Calculated properties

formula & case & theory & remark & result \\
\hline
polar orthorhombic HfO₂ whose cation sites are 12.5% Y and 6.25% Ce, with 3.12% of the O sites vacant to compensate & σ = 0, Hf₂₆Y₄Ce₂O₆₂ SQS (one configuration), homogeneous P reversal through Pbcm, O anions traversing the metal planes & GGA-PBEsol & the same calculation in r2SCAN+rVV10 missed its lab check; the polar phase is strongly distorted; real films switch at far lower fields & intrinsic coercive field for forward switching, from the steepest slope of the energy path 26.7 MV/cm; ideal coercive field from the steepest point of the switching energy profile, backward 25.7 MV/cm \\
Ta solute at the Σ7(213̄0)[0001] STGB in hcp Ru & area per solute atom of 0.61 nm² & r²SCAN & only its sign was checked against measurements; the host has moments that may be an artifact & Rice-Wang change in work of separation per solute atom, solute at its most stable site on either fracture surface (negative if embrittling) 0.43 eV; work of separation with solute minus that without, per area (solute at the most stable site of either fracture surface) 0.11 J m-2 \\
low-density amorphous structure of InGaZnO₄ at 5.53 grams per cubic centimetre & O atom (bonded to 3 In; 2.63 Å from the defect) at an O vacancy holding one H (charge -1; as H on metal; the missing O was bonded to 2 In and 1 Zn; nearest metals Zn at 1.7 Å, In at 1.7 Å, In at 2.3 Å, Zn at 3.2 Å and In at 3.3 Å) & r²SCAN & not checked against measurements; a learned potential made the glass; metals trap two of the electrons, and in HSE06 such forms are almost never as stable as charge +1; without the cell's charged background, about 0.2 eV higher per unit of positive charge; with the core hole its sign may differ & ΔEB(O 1s, initial state) with respect to the pristine-film O average -0.23 eV; initial-state oxygen 1s core-electron binding energy minus that of the same atom without the defect 0.07 eV \\
amorphous HfO₂ surface with an F coverage of 6.7 nm⁻² & ligand transfer F* + AlCl2(CH3) → Cl* + AlFCl(CH3), which hands Cl to a top Hf atom (originally bonded to 5 F and 1 O), simulation cell with a 1.19 nm² cross-section parallel to the surface & r²SCAN+rVV10 & one patch of a glass that a learned potential made; the surface is metastable, as it has a lower form & ZPVE correction to the activation barrier from the adsorbed state 0.00 eV; zero-point energy correction to the transition-state energy, relative to the separated reactants 0.05 eV; change in zero-point energy on adsorption, before reaction 0.05 eV; difference in zero-point vibrational energy between the separated products and the separated reactants 0.00 eV \\
short-circuited W(110)/Pca2_1-Hf₀.₅Zr₀.₅O₂(001)/W(110) heterostructure & 8 cation planes thick, ordered alloy, bcc W strained to fit the film, abrupt single-domain model, polarization counted from cubic fluorite, with 1 O added for each outermost cation at its top interface, polarized away from the top interface, planes counted from the interface that the polarization points away from & r²SCAN+rVV10 & not checked against measurements & cation–anion polar displacement along the film normal in cation plane 1 0.27 angstrom; cation–anion polar displacement along the film normal in cation plane 2 0.27 angstrom; cation–anion polar displacement along the film normal in cation plane 3 0.28 angstrom; cation–anion polar displacement along the film normal in cation plane 4 0.29 angstrom; cation–anion polar displacement along the film normal in cation plane 5 0.29 angstrom; cation–anion polar displacement along the film normal in cation plane 6 0.29 angstrom \\
the gas-phase dissociation RhMeCl → RhMe + Cl & - & CCSD(T)//ωB97X-D3(BJ) & not checked against measurements; a ground state's spin is unsure & bond strength (BDE, 0 K) 3.31 eV \\
nitrogen at the coincidence-lattice interface between the (111) face of Ir and the (0001) face of Ti & areal solute density 1/1.02 nm⁻², commensurate 16:13 surface cells, θ = 13.9°, ε(Ti) = 2.7%, 2.7% & r²SCAN & not checked against measurements; an idealized interface, with no sites tried inside the Ti; the interface's composition is only metastable; a lower structure may exist; the conductor would break within itself first & free-surface segregation energy from an interstitial site in bulk Ir (negative if bound) (solute on the Ti fracture surface) -6.03 eV \\
Si(111):H, one H on each top Si atom, after substituting I for 7.8 H per nm² & reaction H(surface) + 1/2 I2(g) → I(surface) + 1/2 H2(g), simulation cell with a 1.15 nm² cross-section parallel to the surface & HSE06//r²SCAN+rVV10 & r2SCAN+rVV10 missed its lab check on metals & mean differential reaction energy over the range from zero to this coverage -0.45 eV \\
indium zinc oxide (amorphous, 1 In per 1 Zn) & Zn atom (bonded to 4 O; 3.72 Å from the defect) at interstitial H (charge -1; as a hydroxyl; nearest metals In at 2.6 Å, In at 2.7 Å, In at 2.7 Å, Zn at 2.9 Å and Zn at 3.1 Å) & r²SCAN & such values missed their lab check; a learned potential made the glass; metals trap two of the electrons, and in HSE06 such forms are almost never as stable as charge +1; includes a lasting rearrangement of the glass & ⁶⁷Zn C_Q 23.6 MHz; quadrupolar asymmetry 0.10 \\
Ru(dmbd)(CO)₂(g) + SiH₂Cl₂(g) → Ru(SiH₂Cl)(dmbd)Cl(CO)₂(g) (oxidative addition) & dmbd: 2,3-dimethylbutadiene & transition-state theory with Eckart tunneling on ωB97M-V//ωB97X-D3(BJ) & this method missed its lab check on rates; part of the path wasn't followed, so the barrier may be higher; overstated, as the saddle lies below the reactants; may be far slower at low pressure & log10 k at 100 °C (high-pressure limit, k in cm³ molecule⁻¹ s⁻¹) -15.6; log10 k at 200 °C (high-pressure limit, k in cm³ molecule⁻¹ s⁻¹) -15.7; log10 k at 300 °C (high-pressure limit, k in cm³ molecule⁻¹ s⁻¹) -15.8; log10 k at 400 °C (high-pressure limit, k in cm³ molecule⁻¹ s⁻¹) -15.8 \\
monoclinic zirconium dioxide & complex formed by Zr-site Ge and a native O interstitial, charge +2, on the O site with 3 Zr at 2.05 to 2.16 Å, atom: O with 1 O at 1.49 Å and 3 Zr at 2.31 to 2.74 Å, part of the defect & r²SCAN ΔSCF & such values missed their lab check & O 1s XPS chemical shift vs. the mean of all oxygen sites in the defect-free crystal 2.35 eV; initial-state O 1s binding-energy shift with respect to the O site average in the pristine crystal 2.34 eV; final-state contribution to the O 1s core-level shift relative to the average over O sites in the perfect crystal 0.01 eV \\
amorphous In-Ga-Zn oxide (In:Ga:Zn = 5:1:3) & O atom (bonded to 2 In and 2 Zn; 2.34 Å from the defect) at interstitial H (charge -1; as H on metal; nearest metals In at 1.8 Å, Zn at 1.9 Å, In at 2.3 Å, Ga at 2.5 Å and Zn at 3.4 Å) & LAK on r²SCAN geometries & such values missed their lab check; a learned potential made the glass; usually not the lowest form at this charge & ¹⁷O quadrupole coupling C_Q (eQV_zz/h) 2.52 MHz \\